crystal  space group  system  method  remark  minimum principal value of the onsite force-constant tensor Φ$_{ii}$ of the carbon atom [eV/Å²]  C self-force constant in the principal direction of intermediate stiffness [eV/Å²]  largest eigenvalue of the on-site force-constant matrix of C [eV/Å²]
zinc-blende GeSi  F-43m  interstitial C, ordered model, charge +1, 1 unpaired electron  HSE06 hybrid DFT  from a small supercell, whose images affect the defect strongly  3.5  22.1  28.4